Task: estimate the HSE06+D3(BJ) result for H4AlInCl10 [P1] (remark: doubtful: it includes the strain energy of another functional's geometry).
Answer: energy of mixing from H2AlCl5 and H2InCl5 in the P1 structure 0.164 meV/atom